Simulation summary

crystal  symmetry  case  method  remark  calculated minimum direct band gap [eV]
Bi1 K1 Pb1  P6_3mc, hexagonal  (10-10) surface, film 4.0 angstroms in thickness  hybrid DFT (HSE06)  -  0.637
Nb1 O4 W1  I4_1md, tetragonal  (110) surface, film 9.8 angstroms in thickness  HISS  doubtful  0.601
Ag2 Ge1 K2 S4  Fddd, orthorhombic  (001) surface, film 20.7 angstroms in thickness  hybrid DFT (HSE06)  -  3.011
RbSrCl3  Pnma  (001) surface, 11.4 Å film  HISS  -  6.517